First-principles data

At the r2SCAN+rVV10 level, AuSn$_{4}$Sb$_{2}$ (space group C2/m) shows an absorption cross section per unit volume of a small sphere in water from 400 to 700 nm of 13 μm²/μm³ and an absorption cross section per unit volume of a small sphere in water from 700 to 1350 nm of 4.0 μm²/μm³. According to DFT (r2SCAN), HfZr$_{2}$Ru$_{3}$ (space group P4/mmm) has an absorption cross section per unit volume of a small sphere in water from 400 to 700 nm of 10 μm²/μm³ and an absorption cross section per unit volume of a small sphere in water from 700 to 1350 nm of 4.7 μm²/μm³.